Task: estimate the r2SCAN meta-GGA result for a substitutional Nb impurity in body-centered cubic Au (1 in 32).
Answer: D(E) averaged from about 0.4 eV below to about 0.4 eV above EF 0.341 states/eV per atom

Task: estimate the r²SCAN+rVV10 result for a Ni substitutional on Pt in MoPt4 in C2/m, #12 (1 in 24).
Answer: D(E) averaged from about 0.4 eV below to about 0.4 eV above EF 0.874 states/eV per atom

Task: estimate the HSE06 hybrid DFT result for neutral Au on the Ag site in Au3Ag3Al2 in P-62m, #189 (24-atom cell).
Answer: D(E) averaged from about 0.4 eV below to about 0.4 eV above EF 0.182 states/eV per atom

Task: estimate the HSE06 hybrid DFT result for Al8Si in I4/mmm, #139.
Answer: D(E) averaged from about 0.4 eV below to about 0.4 eV above EF 0.366 states/eV per atom

Q: What does revTPSS give for Ti2PtAl3 in P63/mmc, #194?
A: The D(E) averaged from about 0.4 eV below to about 0.4 eV above EF is 0.844 states/eV per atom, the spin polarization P close to the Fermi level is -9.61 % and the max. atomic spin moment ms is 0.484 Bohr magnetons.

Task: estimate the r2SCAN meta-GGA result for neutral In on the Co site in InCoSb in F-43m, #216 (24-atom cell).
Answer: D(E) averaged from about 0.4 eV below to about 0.4 eV above EF 0.398 states/eV per atom

Q: What does r2SCAN meta-GGA give for a Ga substitutional on Sn (next to 4 Si) in ordered Si0.5Sn0.5 in Cm, #8 (25% Ga)?
A: The D(E) averaged from about 0.4 eV below to about 0.4 eV above EF is 0.226 states/eV per atom.

Task: estimate the HSE06 hybrid DFT result for CaCuAs in P-6m2, #187.
Answer: D(E) averaged from about 0.4 eV below to about 0.4 eV above EF 0.143 states/eV per atom

Task: estimate the DFT (PBEsol) result for a Zn substitutional on Co (site 5 of 5) in Co5Ag3 in P3m1, #156 (20% Zn).
Answer: D(E) averaged from about 0.4 eV below to about 0.4 eV above EF 0.757 states/eV per atom, spin polarization P close to the Fermi level -56.85 %, net spin magnetisation per cell 6.808 Bohr magnetons and max. atomic spin moment ms 1.790 Bohr magnetons

Q: What does GFN1-xTB (tight binding) give for a neutral Si vacancy (site 4 of 6) in NbSi3C4 in Pm, #6 (32-atom cell)?
A: The D(E) averaged from about 0.4 eV below to about 0.4 eV above EF is 0.392 states/eV per atom.

Task: estimate the r2SCAN meta-GGA result for Ag substituting for Mg in MgZrRh in P4/nmm (1 in 18).
Answer: D(E) averaged from about 0.4 eV below to about 0.4 eV above EF 0.593 states/eV per atom

Q: What does HSE06 hybrid DFT give for a W substitutional on Ge in Hf5Ge3 in P63/mcm, #193 (1 in 12)?
A: The D(E) averaged from about 0.4 eV below to about 0.4 eV above EF is 0.415 states/eV per atom.